Task: estimate the r²SCAN+rVV10 with HSE06 band edges result for I4/mmm RbAgO(110) on P2/c GdTaO4(010) (remark: 4f levels left out).
Answer: valence band offset (film relative to the substrate) 1.58 eV and conduction band offset (film relative to the substrate) -1.14 eV

Q: What does r²SCAN+rVV10 with HSE06 band edges give for a P4_2/mnm ZnF2 (101)/I-42d CaGeN2 (101) junction?
A: The valence band offset (film relative to the substrate) is -3.98 eV and the conduction band offset (film relative to the substrate) is -1.84 eV.

Q: What does r²SCAN+rVV10 with HSE06 band edges give for a Fm-3m NaF (100)/P-4m2 HgCdTe2 (112) [zincblende (110)] junction, fit 2?
A: The valence band offset (film relative to the substrate) is -4.51 eV and the conduction band offset (film relative to the substrate) is 3.89 eV.

Task: estimate the r²SCAN+rVV10 with HSE06 band edges result for a Fm-3m Li3Sb (110)/F-43m BeSe (110) junction.
Answer: valence band offset (film relative to the substrate) 1.86 eV and conduction band offset (film relative to the substrate) -0.445 eV